According to PBEsol, HFeS2 (Cmcm) (at 12 GPa) (remark: doubtful) has a density of states within about 0.2 eV of the Fermi energy of 0.668 states/eV per atom. At the RPBE level, HfCrN2 (P-6m2, hexagonal) shows a density of states within about 0.2 eV of the Fermi energy of 0.495 states/eV per atom, a Fermi-surface average of v_F of 2.956 10⁵ m/s, a spin polarization around the Fermi energy of 33.18 % and a maximum local spin moment of 2.321 μB.